Calculated properties

DFT-PBEsol predicts that heterogenite (HCoO2) in #166 has a ΔE_f of -1.14 eV per atom. DFT (r2SCAN) predicts that SnCdNaKS4 in #5 has a median optical excitation energy of 6.331 eV. r2SCAN+SOC gives intermetallic TiIr2Ga in #139 a volume per atom of 14.3 Å³/atom. DFT (r2SCAN) gives neutral Se_Sb (site 2 of 2) in Sc5Sb4Se in #71 (30-atom cell) a mean outward displacement of first-shell atoms from the defect site of -0.055 angstrom and a largest displacement magnitude among host-lattice atoms of 0.058 angstrom.